Simulation summary

Q: What does HSE06 give for a substitutional Se on the site of a threefold N with three Ga neighbours, near an interface of Si<sub>3</sub>N<sub>4</sub> on polar GaN (distance from interface 2 1.1 Å, within GaN, (000-1) N-face in contact with Si<sub>3</sub>N<sub>4</sub>) (remark: one site in one model; a metastable level; the defect moves or rebonds away from this site; the carrier is trapped on other atoms nearby; its depth differs with its charge; this method missed its lab check)?
A: The transition level above valence band of GaN (+2/+1) is 1.56 eV.

Task: estimate the TASK result for interstitial O near the interface of Al2O3 on GaN(0001) (3.2 Å into the GaN from interface 1, the Ga face, (0001), of GaN against Al2O3, bonded to 4 Ga at charge +2, bonded to 2 Ga + 1 N at charge 0) (remark: one site in one model; includes a wider rearrangement of the stack; the defect moves or rebonds away from this site; the same calculation in HSE06 missed its lab check).
Answer: transition level above valence band of GaN (+2/0) 0.77 eV

Q: What does HSE06 give for a Ge_Ga substituent at a Ga dangling-bond site with three N back-bonds near the SiO<sub>2</sub>/polar-GaN interfaces (distance from interface 1 0.6 Å, within GaN, (0001) Ga-face in contact with SiO<sub>2</sub>) (remark: one site in one model; this method missed its lab check)?
A: The transition level above valence band of GaN (+1/0) is 1.75 eV.

Q: What does r²SCAN give for oxygen vacancy near the Al<sub>2</sub>SiO<sub>5</sub>/GaN(0001) interface (3.7 Å deep in amorphous Al<sub>2</sub>SiO<sub>5</sub>, from the N-face GaN(000-1) interface (no. 2), at a site with bonds to 1 Al and 1 Si) (remark: one site in one model; a metastable level in HSE06; includes a wider rearrangement of the stack; not converged with the cell's size; the same calculation in HSE06 missed its lab check)?
A: The transition level above valence band of GaN (+1/0) is 2.26 eV.